| Compound | Case | Method | Shortest adsorbate–surface Mo–Ta distance [angstrom] |
|---|---|---|---|
| Mo(CO)6 adsorbed on bare Ta(110) | coverage 0.81 per nm², intact | rev-vdW-DF2 | 2.77 |